Calculated properties

transition-state theory on r2SCAN+rVV10 gives the reaction As-Se + NH3 → As-NH2 + H-Se of one molecule with one As-Se bond in As₂Se₃ glass (one site selected for a low-lying transition state and product, d(As–Se) = 2.43 Å, ∠As–Se–As = 91°, attacked As with 3 Se neighbors, leaving Se with 2 As) (remark: not checked against measurements; a learned potential made the glass; no tunnelling or back reaction) a pre-exponential factor including the ZPE term at 900 °C (log10 of the value in s⁻¹) of 12.8.

HSE gives Co on the Ti site (Co_Ti) in rutile TiO₂ (charge +2, spin 3/2, about Cs symmetry, nucleus: O with 1 Co at 1.83 Å and 2 Ti at 2.17 to 2.20 Å, with the most spin, mean of 2 alike) (remark: a lower, rearranged state exists) a spin-up minus spin-down p occupation in the atom's PAW sphere of 0.679 electrons.

HSE predicts that Mg on Ga's site next to a vacancy of Ga in zinc-blende GaP (space group F-43m) (in its lowest form at each charge) (remark: the pair may not be bound; not checked against measurements) has an E(-2/-3) - E_VBM of 1.36 eV, a pressure coefficient of the (-2/-3) charge transition level with respect to the valence band edge of 47 meV/GPa and a pressure dependence of the (-2/-3) level depth below EC, d(EC − ET)/dP of -67 meV/GPa.

transition-state theory on rev-vdW-DF2//r2SCAN+rVV10 predicts that the etch step (*Ge)SiBr3 + HCl(g) → *GeH + SiBr3Cl(g) (HCl breaking the last Si-Ge back bond) on Ge(111), with one H on each top Ge atom (1.25 nm² cell) (remark: r2SCAN+rVV10 missed its lab check on barriers) has a log₁₀ of the barrier-crossing rate (s⁻¹ per free site) from the gas phase at 25 °C and 1 Torr of -25.1, a log₁₀ of the barrier-crossing rate (s⁻¹ per free site) from the gas phase at 250 °C and 1 Torr of -13.1, a log₁₀ of the barrier-crossing rate (s⁻¹ per free site) from the gas phase at 600 °C and 1 Torr of -6.6, a log10 of the rate constant in s⁻¹ for reaction from the adsorbed state at 25 °C of -19.7 and a log10 of the rate constant in s⁻¹ for reaction from the adsorbed state at 250 °C of -6.6.

r²SCAN predicts that Mn diffusion via vacancies in IrAl (space group No. 221) (Ir-site substitutional–vacancy pair, vacancy also on the Ir site) (remark: not checked against measurements; the ideal crystal is unstable in this method; may not be converged with the cell's size) has an Eb(solute–vacancy), with Eb > 0 for attraction of -0.27 eV.

r2SCAN ΔSCF on r2SCAN+rVV10 geometries gives a surface Al atom (bonded to 6 Al, and to B of the adsorbate; 0.3 Å above the adsorbate-free surface's top heavy atom) beside the adsorbed product of the step B2H6 → H* + B2H5* (B2H6 dissociates at its B-H bond) on pristine Al(111) (surface coverage 0.91 nm⁻²) (remark: its lab check passed, but had no case like this; the product may have lower forms) an Al 2p3/2 BE (vs. EF, one-point calibration to experiment) of 72.54 eV, an Al 2p3/2 binding energy shift relative to the substrate peak of -0.12 eV, an initial-state component of the Al 2p3/2 binding energy shift with respect to the substrate line of -0.17 eV and a final-state (screening) contribution to the Al 2p3/2 binding energy shift from the substrate line of 0.05 eV.

PBEsol on r2SCAN geometries predicts that Sn diffusion via vacancies in Ti₂CN (space group No. 141) (ordered alloy, substitutional on the Ti site, paired with a Ti vacancy) (remark: the same calculation in r2SCAN missed its lab check; diffusion in real samples may be far faster) has a diffusion activation energy at the equilibrium vacancy concentration, bulk Ti reference of 10.17 eV.

RPBE predicts that Au at the Σ11 (332)[1-10] symmetric tilt grain boundary in bcc Mo (one solute atom per 0.93 nm²) (remark: the same calculation in r2SCAN missed its lab check) has a solute binding energy at the most stable site relative to a substitutional site in bulk Mo, negative if bound of -1.25 eV.

TASK on r2SCAN geometries gives InGaZnO₄ (space group R3m) with 6.25% W substitution on the Zn sublattice (7.7×10²⁰ cm⁻³) (separate Ga and Zn layers, neutral dopants (periodic supercell), pristine r2SCAN lattice, site symmetry 3m, spin-orbit coupling excluded) (remark: not checked against measurements) a host-core-aligned shift of the valence band maximum (VBM) with doping of -0.086 eV, a spectral weight retained by the valence band edge of 77 %, a W-projected weight of the valence-band edge of 0.2 %, a VBM spin splitting (minority − majority) of 0.003 eV, a CBM energy of the doped crystal relative to the pristine CBM, after alignment at the host cores of -0.101 eV and a spectral weight retained by the conduction band edge of 99 %.

DD-RSH-CAM gives Pt on the Bi site (Pt_Bi) in BiSbTe₃ (space group No. 10) (alloy with ordered site occupancies) a distance between Pt and its nearest neighbor Te in the +1 charge state of 2.71 angstrom, an off-center displacement of Pt (charge state +1) of 0.34 angstrom, a distance between Pt and its nearest neighbor Te in the 0 charge state of 2.68 angstrom, an off-center displacement of Pt (charge state 0) of 0.28 angstrom, a distance between Pt and its nearest neighbor Te in the -1 charge state of 2.65 angstrom and an off-center displacement of Pt (charge state -1) of 0.22 angstrom.

RPBE on rescaled r2SCAN geometries predicts that interstitial O in VC (space group Fm-3m) (O takes a site of C and pushes that atom out, under 1 bar of O2, if no compound forms) (remark: not checked against measurements; run without spin, though r2SCAN would give the crystal moments) has a common logarithm of the equilibrium O-to-host atom ratio in solid solution at 100 °C of -11.5, a common logarithm of the equilibrium O-to-host atom ratio in solid solution at 400 °C of -8.1 and a common logarithm of the equilibrium O-to-host atom ratio in solid solution at 800 °C of -6.4.

GGA-PBEsol gives the band of the bend of OH bonded to three Y (the lower in wavenumber of 2 such; one mode per cell) at the reacting site after the step O-H* + MoO2Cl2 → O-MoO2Cl* + HCl on bixbyite Y₂O₃(111) hydroxylated to 3.1 bridging OH groups per nm² (cell area 1.9 nm²) (remark: such values missed their lab check in r2SCAN+rVV10; the product may have lower forms) a vibrational frequency in the harmonic approximation of 470 cm-1.

PBEsol + non-self-consistent spin-orbit coupling on rescaled r2SCAN geometries gives a free-standing 1.77 nm thick (111) film of RuSi (space group Pm-3m) (21 atomic layers, both faces Si-terminated, 300 K, current along [1-21]) (remark: not checked against measurements) a ballistic Landauer conductance per width of 10.3 G₀/nm, a ballistic Landauer conductance per cross-sectional area G/A of 0.452 ×10¹⁵ S/m², a ballistic G/A as a fraction of the bulk value of 1.04 and a σ/σ_bulk in the constant relaxation time approximation with τ = τ_bulk of 0.774.

r2SCAN+rVV10 gives Y-Mo co-doped m-Hf₀.₅Zr₀.₅O₂ (P21/c), 12.5 cat% Y and 6.25 cat% Mo (relaxed lattice parameters and positions (zero stress), one Hf₁₃Zr₁₃Y₄Mo₂O₆₄ SQS, no configurational averaging) (remark: not checked against measurements) a total energy relative to the ferroelectric orthorhombic phase (Pca21) of -23.0 meV per formula unit.

GGA-PBEsol gives the band of the Si-O stretch of OH bonded to Si (mixed with the motion of the slab's own bonds; 5 modes per cell) at the reacting site after the step O-SiMe3* + Al2Me6 → O-Al2Me5* + SiMe4 (earlier: SiMe3(NMe2) binds at O-H and loses NMe2 as HNMe2) on hydroxylated (101) face of α-cristobalite SiO₂ with 4.9 OH nm⁻² present as single silanols (cell area 1.6 nm²) (remark: not checked against measurements; the product may have lower forms) an infrared intensity I⊥ (per cell, field perpendicular to the surface plane) of 140 km/mol.

PBE0-D3(BJ)//ωB97X-D3(BJ) predicts that the gas-phase ligand-exchange reaction SiHCl(CH₃)₂ + Al(CH₃)₃ → SiH(CH₃)₃ + Al(CH₃)₂Cl (remark: not checked against measurements) has an activation enthalpy at 298 K relative to the separated reactants on the singlet surface of 69.4 kJ/mol.

PBEsol on r2SCAN geometries predicts that Mg diffusion via vacancies in ZrC (space group No. 225) (Zr-site substitutional–vacancy pair, vacancy also on the Zr site) (remark: not checked against measurements; a lower path may be missing; activation energies built on it missed their lab check) has an activation energy for migration in three dimensions of 6.42 eV and a maximum saddle-point energy of the dopant-moving jumps, with the lowest dopant–vacancy pair as zero of 4.08 eV.

PBEsol on HSE06 geometries predicts that Hg on the Al site (Hg_Al) in alpha-Al₂O₃ (space group No. 167) (charge 0, spin 1/2, about C1 symmetry, nucleus: O with 4 Al at 1.84 to 2.00 Å, 6.01 Å from the atom with the most spin) has an isotropic ¹⁷O HFCC of -6.19 MHz, a ¹⁷O anisotropic HFCC A_aniso (A∥ = A_iso + 2A_aniso) of -4.41 MHz, a ¹⁷O nuclear quadrupole coupling e²Qq/h of 2.02 MHz and a Voronoi atomic spin population ρ of 0.026 electrons.

HSE06 on r2SCAN+rVV10 geometries predicts that the P21/c monoclinic phase of Hf₀.₅Zr₀.₅O₂ with Ba dopants at 3.12% of cation sites and charge-neutralizing O vacancies at 1.56% of sites (-2% biaxial strain relative to the polar phase's (001) plane, lowest-energy orientation for this phase, one Zr₁₆Hf₁₅BaO₆₃ SQS cell) (remark: not checked against measurements) has an energy above the polar Pca2_1 film of -35.9 meV per formula unit.

DD-PBE0 on HSE06 geometries predicts that Cr on Sn's site in rutile SnO2 (space group P42/mnm) (charge +1, spin 1/2, about D2h symmetry, nucleus: O with 3 Sn at 2.04 to 2.09 Å, 3.79 Å from the atom with the most spin, mean of 4 alike) (remark: the ground state is unsure) has an isotropic ¹⁷O HFCC of -3.28 MHz, a ¹⁷O anisotropic HFCC A_aniso (A∥ = A_iso + 2A_aniso) of -0.79 MHz, a ¹⁷O nuclear quadrupole coupling e²Qq/h of 6.69 MHz and a Voronoi atomic spin population ρ of 0.002 electrons.

DLPNO-CCSD(T)/CBS//B3LYP-D4 plus ωB97M-V/SMD solvation gives the aqueous reaction SiF3(SiH2SiH3) + H2O → SiF3(OH) + Si2H6 (undissociated molecules at 1 mol/L in pure water, no explicit solvent) (remark: checked against only a few measurements) a ΔG at 25 °C of -117.1 kJ/mol.

LAK on r2SCAN geometries predicts that a Ga atom (with a share of the trapped electrons; neighbours O at 1.89, 1.93 and 1.98 Å; nearest metal Ga at 2.54 Å; 1.55 Å from the defect) at an O vacancy (charge 0; the missing O was bonded to 2 Ga and 1 Zn; nearest metals Ga at 1.5 Å, Ga at 1.7 Å, Zn at 2.5 Å, Ga at 3.5 Å and Ga at 3.8 Å) in amorphous oxide of Ga and Zn in the atomic ratio 1:1 (remark: such values missed their lab check; a learned potential made the glass) has a NQCC C_Q for Ga-71 of 26.9 MHz and an electric field gradient asymmetry parameter of 0.79.

HSE predicts that a tellurium divacancy (v_Te–v_Te) in zinc blende CdTe (lowest-energy configuration for each charge state) (remark: not checked against measurements) has an E(+2/0) - E_VBM of 1.13 eV, a pressure coefficient of the (+2/0) charge transition level with respect to the valence band edge of -182 meV/GPa and a pressure dependence of the (+2/0) level depth below EC, d(EC − ET)/dP of 268 meV/GPa.

PW6B95-D3(BJ)//ωB97X-D3(BJ) predicts that the pre-reactive complex in the gas-phase oxidative addition of HI to Ir(Me-amd)(CO) giving IrH(Me-amd)I(CO) (singlet; Me-amd: N,N'-dimethylacetamidinate) (remark: not checked against measurements) has a relative enthalpy at 298 K (vs. separated reactants) of -110.1 kJ/mol.

ωB97M-V/SMD//B3LYP-D4 predicts that the second transition state in the aqueous cleavage of the Si-O bond of Si(OH)3-OSi(CH3)3 (a cluster model of a silylated oxide or low-k film) by water (3 further explicit waters, in pure water, associative path; at this point: H transfer) has a Wiberg bond order (WBO) of the silicon–oxygen bond to the leaving group of 0.48, an IAO charge on the central Si atom of 1.86 e and a charge of the departing O atom in the intrinsic atomic orbital basis of -0.92 e.

r²SCAN gives an O atom (bonded to 1 In and 3 Ga at 1.92 to 2.17 Å) in amorphous oxide of In and Ga in the atomic ratio 1:5 (defect-free quenched configuration #7) (remark: such values missed their lab check; a learned potential made the glass) a ¹⁷O quadrupole coupling C_Q (eQV_zz/h) of 3.23 MHz and an electric field gradient asymmetry parameter of 0.67.

r2SCAN+rVV10 on rescaled rev-vdW-DF2 geometries predicts that N out-diffusion at the Si-terminated hex-MoSi₂(101̄1) surface (adsorbed nitrogen at 5.6 atoms per nm² (4 per cell), only the most loosely bound atom below the surface, moving from its most favorable site between 2.15 and 4.3 Å deep to the most favorable one at most 2.15 Å deep) (remark: not checked against measurements; the layer reconstructs the surface, and other reconstructions may be lower; a lower route may have been missed) has an overall activation energy (no ZPE) of 0.77 eV.

unimolecular rate theory on PBE0-D3(BJ) predicts that gaseous CH2CNCCH (10 Pa in 100 Pa of N2) (remark: the same calculation in ωB97M-V missed its lab check on main-group rates; faster routes may be missing) has an upper bound on the total one-step unimolecular decomposition rate constant, as log10(k/s⁻¹), at 100 °C of -34.5, an upper bound on the total one-step unimolecular decomposition rate constant, as log10(k/s⁻¹), at 200 °C of -23.4, an upper bound on the total one-step unimolecular decomposition rate constant, as log10(k/s⁻¹), at 300 °C of -16.2, an upper bound on the total one-step unimolecular decomposition rate constant, as log10(k/s⁻¹), at 400 °C of -11.2 and a lower-limit temperature for total one-step unimolecular decomposition at 0.01 s⁻¹ of 755 °C.

HISS gives a N–H defect pair (N_O–Hᵢ) in bixbyite In₂O₃ (total magnetic moment 1 μB for q = +3 and 0 μB for q = +2, metastable configuration at q = +2) (remark: it has rearranged away from the named sites; one charge is never the lowest (negative U); the pair isn't bound at some charges; the host also self-traps holes; such values missed their lab check) an Eem for hole capture at q = +2 (vertical, if radiative) of 0.45 eV and a vertical hole photoionization energy of the defect in charge state +3 of 3.54 eV.

r2SCAN+rVV10//rev-vdW-DF2 gives solid Y(C9H15O2)3(phen) (C9H15O2 has SMILES CC(C)C(=O)C=C([O-])C(C)C) (molecular crystal, space group P21/c, 4 formula units per primitive cell, hypothetical packing copied from the Dy analogue) (remark: the same calculation in rev-vdW-DF2 missed its lab check on differences between like compounds) an electronic sublimation energy (no vibrational corrections) of 206.5 kJ/mol and a heat of sublimation at 298 K (approximated as static energy − 2RT) of 201.6 kJ/mol.

HSE06-D3(BJ)//r2SCAN+rVV10 gives the ligand transfer F* + Al(CH3)3 → CH3* + AlF(CH3)2, which hands CH3 to the added Zn atom (originally bonded to 5 F) on ZnF₂(110) plus one ZnF₂ unit (1.65 nm² surface cell) (remark: r2SCAN+rVV10 missed its lab check on barriers; a surface atom is also pulled from its site; no saddle was found; the barrier from the intact adsorbed state is unknown) an overall barrier height with desorption, max(Ej − Ei) for state j after state i of 1.99 eV.

r²SCAN predicts that an O atom (bonded to 3 In; to 2 In and 1 Ga without the defect; 3.82 Å from the defect) at an O vacancy holding one H (charge -1; as H on metal; the missing O was bonded to 2 In and 2 Ga; nearest metals In at 1.6 Å, In at 2.0 Å, Ga at 2.2 Å, Ga at 3.0 Å and Ga at 3.3 Å) in amorphous oxide of In and Ga in the atomic ratio 2:1 (remark: such values missed their lab check; a learned potential made the glass; it may ionize in a larger cell; metals trap two of the electrons, and in HSE06 such forms are almost never as stable as charge +1; includes a lasting rearrangement of the glass) has a ¹⁷O quadrupole coupling C_Q (eQV_zz/h) of -2.78 MHz and an electric field gradient asymmetry parameter of 0.71.